We ran MACE-MPA-0 (machine-learned potential) on Nb6MoNi5 (space group Immm) and found that its mean atomic volume is 15.1 Å³ per atom.
When Hf2Ti2NbN5 (space group R-3m) (ε_biax = +2.4% in the (0001) plane) is calculated with DFT-PBEsol, the electronic density of states near the Fermi level (within about 0.2 eV) is 0.377 states/eV per atom, the ΔE vs. the undeformed cell is 17.95 meV atom⁻¹ and the average in-plane stress (σ_xx + σ_yy)/2 (tensile > 0) is 11.05 GPa.
When Hf4Ag3PdCu4 (space group Cmmm) is calculated with PET-MAD-S 1.6 (machine-learned potential), the modulus of rigidity (Hill average) is 34.65 GPa, the polycrystalline Young's modulus (Hill) is 95.30 GPa, the max. Γ phonon freq. (computed cell) is 205.0 1/cm, the energy per atom referenced to the I4mm atomic arrangement is 3.102 meV atom⁻¹, the Poisson's ratio (Voigt–Reuss–Hill average) is 0.375 and the longitudinal wave velocity of the polycrystalline aggregate is 3.853 km/s.
We ran SCAN on AlHf2NbO8 (space group I-4m2) (remark: doubtful: it includes the strain energy of another functional's geometry) and found that its E_f is -3.28 eV/atom.
When LiZnCdGaSe4 (space group I-4) is calculated with DFT-HSE06, the electron band mass is 0.17 m₀.
We ran DFT (LDA) on CdZnSeTe (space group R3m) and found that its mean atomic volume is 26.7 Å³ per atom.
We ran DFT-r2SCAN on CsYCl2Br2 (space group R3m) and found that its E_f is -2.31 eV/atom.
We ran PBEsol+DMFT on Mn3GeTe4 (space group I-42m) (using the Cu3GeTe4 cell parameters) and found that its largest screened d-shell local moment in the paramagnetic phase is 4.613 μB and its maximum short-time (τ = 0) d-shell moment is 4.655 μB.
When Mg3Al2Se6 (space group R3) is calculated with PET-OMAD-S (machine-learned potential) (remark: without LO-TO splitting), the highest Γ-point phonon frequency is 350 1/cm.
When Ba2TiSnO6 (space group P4/mmm) is calculated with DFT-r2SCAN, the mean atomic volume is 13.4 Å³ per atom.
When Zr3Ti3Sn2Pb (space group P-62m) is calculated with DFT-r2SCAN, the mean atomic volume is 21.1 Å³ per atom.
When SrAg2S2 (space group I4/mmm) is calculated with PBEsol+D3, the lowest q = 0 optical phonon frequency ν_opt (minus sign if imaginary) is 37.18 1/cm.
We ran rSCAN on SrLiBi (space group P-6m2) (remark: doubtful: it includes the strain energy of another functional's geometry) and found that its E_f is -0.89 eV/atom.
We ran PET-OMat-S (machine-learned potential) on Ta2Cr3Cu (space group R-3m) (remark: without LO-TO splitting) and found that its highest Γ-point phonon frequency is 354 1/cm.
We ran DFT-PBEsol on HfSi5N8 (space group F-43m) and found that its E_f is -1.12 eV/atom.
We ran DFT-PBEsol on Pb2HfTiO6 (space group Fm-3m) and found that its bulk modulus is 186 GPa.
When In3Al2GaN5Sb (space group Cm) is calculated with PET-OMat-S (machine-learned potential), the lowest q = 0 optical phonon frequency ν_opt (minus sign if imaginary) is 33.59 1/cm.
We ran DFT-PBEsol on Y3InS6 (space group Cmc21) ([100] axis strained uniaxially by -0.75%) (remark: doubtful) and found that its harmonic mean of the directional hole effective masses is 0.613 m₀.
When TaTi3P4 (space group C2) (P = 12 GPa) is calculated with PET-OMat-S (machine-learned potential), the mean atomic volume is 14.5 Å³ per atom.
When Ba2TiO3H (space group Immm) is calculated with SevenNet-l3i5 (machine-learned potential), the bulk modulus is 84 GPa.
When IrRuZnGa (space group F-43m) (ε_biax = +1% in the (110) plane) is calculated with DFT-r2SCAN, the theoretical density is 12.96 g/cm3, the avg. NN distance r_NN is 2.596 Å, the minimum first-shell distance around Ga is 2.594 Å, the maximum first-shell bond length around gallium is 2.631 Å and the out-of-plane strain normal to (110) is -0.833 %.
When Ir7Sb (space group Fm-3m) is calculated with PET-OMat-S (machine-learned potential), the E_f is 0.08 eV/atom.
We ran PET-OMat-S+D3(BJ) (machine-learned potential) on CBrAs (space group R3m) (ε_biax = -0.5% in the (0001) plane) and found that its mean atomic volume is 28.2 Å³ per atom.
We ran DFT-PBEsol on Co6Ru (space group C2/m) and found that its mean atomic volume is 10.9 Å³ per atom.